Q: What does PBE give for ReTaS2Se2 in P-6m2 (remark: doubtful: it includes the strain energy of another functional's geometry)?
A: The E_form is -0.58 eV per atom.

Task: estimate the PBE result for Sc2LuLaO6 in I-42m.
Answer: E_form -3.40 eV per atom

Q: What does PET-OMat-S (machine-learned potential) give for GaB5N3Sb3 in P-6m2 (remark: doubtful: it includes the strain energy of another functional's geometry)?
A: The E_form is 1.22 eV per atom.

Q: What does PET-OMAD-S (machine-learned potential) give for HgZnS2 in Cm?
A: The E_form is -0.49 eV per atom.